Simulation summary

crystal, theory, segregation energy with respect to a bulk site [eV], "change in electron barrier height (ΔΦ_B,n) [eV]"
"arsenic replacing silicon at site 2 (surrounded by 2 Ge and 2 Si) in atomic layer 3 of sample 12 of an amorphous Ti₀.₅₀(Si,Ge)0.50 contact on Si₀.₅Ge₀.₅", "HSE06 (VASP, unrelaxed)", -0.74, -1.04